Computed values

* Si40O70 model of amorphous SiOₓ with x = 1.75, reaction Si-O + H2O → Si-OH + H-O of one molecule with one Si-O bond, attack at the Si of one SiO4 unit, 1.62 Å bond taken as typical, leaving O shared by 2 Si with a bridging angle of 125°: PBE0-D3(BJ) on r2SCAN+rVV10 geometries (remark: the glass is a bond-switching model; the highest of 2 saddles) calculated supercell bandgap at the Γ point in the transition state 6.71 eV
* tetragonal Os2Al3 (#139), interstitial Os: r2SCAN meta-GGA (remark: this method missed its lab check on diffusion in compounds; its lowest form is Os on Al's site plus Al interstitial; a lower path may exist; uses lower magnetic states in which it wasn't relaxed) in-plane migration energy Em (⊥ c) 0.67 eV, basal-plane diffusion activation energy Q, E_f + Em, stoichiometric composition at 300 °C 7.37 eV, basal-plane migration barrier relative to the lowest metastable state on the path 0.25 eV, activated-state energy for defect transport parallel to the basal plane, measured from the unreconstructed structure 0.30 eV, c-axis migration barrier 0.99 eV, c-axis diffusion activation energy Q, E_f + Em, stoichiometric composition at 300 °C 7.69 eV
* γ-TiCu (#129): r2SCAN meta-GGA lattice constant a 3.0995 Å, length of lattice vector c 5.8723 Å; vs experiment: a = 3.13, c = 5.91 Å (γ, tetragonal, X-ray powder diffraction)
* neutral Cu atom interacting with a neutral Lu atom in vacuum, lowest-energy electronic solution found, classical scattering integral over the repulsive part of the pair potential, energy as ECM: scalar-relativistic CCSD(T) (remark: not checked against measurements; less sure, as one determinant describes the pair poorly) momentum transfer cross-section σmt at a collision energy of 100 eV 4.08 Å², momentum transfer cross-section σmt at a collision energy of 300 eV 2.65 Å²
* P21/c HfO2 with 12.5% of the cations replaced by Y and 12.5% by Nb, unstressed, disorder represented by a single Hf24Y4Nb4O64 quasirandom cell: DFT (PBEsol) (remark: not checked against measurements) average high-frequency dielectric constant ε∞ 5.14
* SiO2 on polar-face GaN, Si atom (bonded to 3 O at 1.56 to 1.63 Å and 1 N at 1.78 Å; 4.2 Å from the defect's centre; 1.0 Å into the amorphous SiO2 from the interface at the N face (000-1) of GaN) at interstitial H (charge -1; 3.7 Å into the amorphous SiO2 from the interface at the N face (000-1) of GaN) in a stack: PBEsol ΔSCF on HSE06 geometries (remark: atoms' shifts narrowly missed their lab check; one small model of the interface; the frozen core made Si's shifts 12% too large in test molecules) ΔEB(Si 2p) relative to the same atom in the defect-free system -0.48 eV, ΔEB^initial(Si 2p) vs. the same atom without the defect -0.49 eV, final-state relaxation contribution to the Si 2p BE shift vs. the same atom with no defect 0.01 eV
* amorphous Si3N4 with 4.3 NH2 and 4.3 NH per nm², reaction N-H* + Ru(tmm)(CO)3 → N-Ru(CO)3(tmm·H)* (Ru(tmm)(CO)3 = tricarbonyl(trimethylenemethane)ruthenium) at a full inhibitor layer of butanoic acid (bound by nPrCOOH + NH2* → C4H7O2* + NH3; 4.3 per nm²), less one molecule per cell,, 1.16 nm² cell, gas at 10 Pa: transition-state theory on r2SCAN+rVV10 (remark: not checked against measurements; its edge-sharing tetrahedra may be unusually reactive; no saddle was found; one patch of a glass that a learned potential made; the product can fall back, so it assumes a further step that takes 1 s; the products lie above the transition state; the slab has a lower form; with estimated vibrations) log10 of the net rate per site in s⁻¹ at 150 °C, ignoring competing reactions -29.2, log10 of the net rate per site in s⁻¹ at 250 °C, ignoring competing reactions -26.2, log10 of the net rate per site in s⁻¹ at 350 °C, ignoring competing reactions -24.2
* H at the Mo/TiN coincidence phase boundary, (110) plane of Mo against the Ti-terminated (111) plane of TiN, solute coverage 1 atom per 0.98 nm², 14:13 coincidence cell, 0.8° rotation, TiN strained 0.2% and -2.7%: r2SCAN meta-GGA (remark: this method missed its lab check; an idealized interface, with no sites tried inside the TiN) solute-induced change in the work of separation per solute atom in the Rice-Wang model, solute on the Mo side after fracture (negative = embrittling) -0.34 eV, ΔW_sep (solute on the Mo fracture surface) -0.06 J/m^2